Computed values

Q: What does r2SCAN with spin–orbit coupling give for ScSiTe3 [P-31m] (remark: The undoped crystal's own electrons and holes change the coefficient by 10 μV/K or more up to 10¹⁸ per cm³ at 600 K and up to 10¹⁹ at 900 K, and the second set's often at heavier doping and lower temperature too. Those values hang on the gap, and on giving electrons and holes the same relaxation time. r2SCAN usually makes a gap too narrow. HSE06 gives these bands a gap of 0.97 eV)?
A: The intrinsic electron or hole concentration at 300 K is 2.2e+14 per cm³, the intrinsic electron or hole concentration at 600 K is 2.6e+17 per cm³ and the intrinsic electron or hole concentration at 900 K is 3.8e+18 per cm³.

Task: estimate the HSE06 with spin–orbit coupling result for TiCoAs [Pnma].
Answer: intrinsic electron or hole concentration at 300 K 2.3e+20 per cm³, intrinsic electron or hole concentration at 600 K 3.7e+20 per cm³ and intrinsic electron or hole concentration at 900 K 5.8e+20 per cm³

Q: What does r2SCAN with spin–orbit coupling give for delafossite copper indium oxide [R-3m] (remark: The undoped crystal's own electrons and holes change the coefficient by 10 μV/K or more up to 10¹⁹ per cm³ at 600 K and up to 10²⁰ at 900 K, and the second set's often at heavier doping and lower temperature too. Those values, of which some even have their sign reversed, hang on the gap, and on giving electrons and holes the same relaxation time. r2SCAN usually makes a gap too narrow. HSE06 gives these bands a gap of 1.68 eV)?
A: The intrinsic electron or hole concentration at 600 K is 3.9e+17 per cm³ and the intrinsic electron or hole concentration at 900 K is 5.6e+18 per cm³.

Task: estimate the HSE06 with spin–orbit coupling result for Cu2C3S3 [P-1].
Answer: intrinsic electron or hole concentration at 300 K 1.6e+20 per cm³, intrinsic electron or hole concentration at 600 K 2.1e+20 per cm³ and intrinsic electron or hole concentration at 900 K 3e+20 per cm³

Q: What does r2SCAN with spin–orbit coupling give for CuSn2As3 [Cc] (remark: The undoped crystal's own electrons and holes change the coefficient by 10 μV/K or more up to 10¹⁹ per cm³ at 300 K, up to 10²⁰ at 600 K and up to 10²⁰ at 900 K, and the second set's often at heavier doping and lower temperature too. Those values, of which some even have their sign reversed, hang on the overlap, and on giving electrons and holes the same relaxation time. r2SCAN can close a real gap)?
A: The intrinsic electron or hole concentration at 300 K is 8.5e+18 per cm³, the intrinsic electron or hole concentration at 600 K is 2.9e+19 per cm³ and the intrinsic electron or hole concentration at 900 K is 6.3e+19 per cm³.

Q: What does HSE06 with spin–orbit coupling give for Zn2TeSe [P3m1]?
A: The intrinsic electron or hole concentration at 600 K is 8.3e+13 per cm³ and the intrinsic electron or hole concentration at 900 K is 8.6e+15 per cm³.

Task: estimate the HSE06 with spin–orbit coupling result for Ba2MgSbAs [Cmc21].
Answer: intrinsic electron or hole concentration at 600 K 1.9e+14 per cm³ and intrinsic electron or hole concentration at 900 K 2.3e+16 per cm³

Q: What does HSE06 with spin–orbit coupling give for Mg2ScNbN4 [P2/m]?
A: The intrinsic electron or hole concentration at 600 K is 1.2e+15 per cm³ and the intrinsic electron or hole concentration at 900 K is 8.9e+16 per cm³.

Q: What does HSE06 with spin–orbit coupling give for Sc2Rh5GeB2 [P4/mbm]?
A: The intrinsic electron or hole concentration at 300 K is 5e+21 per cm³, the intrinsic electron or hole concentration at 600 K is 5.1e+21 per cm³ and the intrinsic electron or hole concentration at 900 K is 5.1e+21 per cm³.

Task: estimate the r2SCAN with spin–orbit coupling result for La2ZnPdO6 [P2_1/c].
Answer: intrinsic electron or hole concentration at 900 K 2.2e+16 per cm³

Q: What does HSE06 with spin–orbit coupling give for WMoS4 [P-6m2]?
A: The intrinsic electron or hole concentration at 900 K is 2.7e+16 per cm³.

Q: What does r2SCAN with spin–orbit coupling give for HgZnTe2 [Cm] (remark: The undoped crystal's own electrons and holes change the coefficient by 10 μV/K or more up to 10¹⁸ per cm³ at 600 K and up to 10¹⁹ at 900 K, and the second set's often at heavier doping and lower temperature too. Those values, of which some even have their sign reversed, hang on the gap, and on giving electrons and holes the same relaxation time. r2SCAN usually makes a gap too narrow. HSE06 gives these bands a gap of 0.72 eV)?
A: The intrinsic electron or hole concentration at 300 K is 2.5e+15 per cm³, the intrinsic electron or hole concentration at 600 K is 2e+17 per cm³ and the intrinsic electron or hole concentration at 900 K is 1.2e+18 per cm³.

Q: What does r2SCAN with spin–orbit coupling give for Ba2Ca2BiSbO [I4mm] (remark: The undoped crystal's own electrons and holes change the coefficient by 10 μV/K or more up to 10¹⁹ per cm³ at 600 K and up to 10¹⁹ at 900 K, and the second set's often at heavier doping and lower temperature too. Those values hang on the gap, and on giving electrons and holes the same relaxation time. r2SCAN usually makes a gap too narrow. HSE06 gives these bands a gap of 0.39 eV)?
A: The intrinsic electron or hole concentration at 300 K is 3.2e+16 per cm³, the intrinsic electron or hole concentration at 600 K is 1.2e+18 per cm³ and the intrinsic electron or hole concentration at 900 K is 5.4e+18 per cm³.

Q: What does HSE06 with spin–orbit coupling give for Sr2MgSb2 [Cmc2_1]?
A: The intrinsic electron or hole concentration at 600 K is 3.5e+14 per cm³ and the intrinsic electron or hole concentration at 900 K is 3.1e+16 per cm³.

Q: What does HSE06 with spin–orbit coupling give for ZrPdSn [F-43m]?
A: The intrinsic electron or hole concentration at 300 K is 2.2e+14 per cm³, the intrinsic electron or hole concentration at 600 K is 2.9e+17 per cm³ and the intrinsic electron or hole concentration at 900 K is 4.2e+18 per cm³.

Task: estimate the HSE06 with spin–orbit coupling result for MgTiIrGa [F-43m].
Answer: intrinsic electron or hole concentration at 900 K 7e+16 per cm³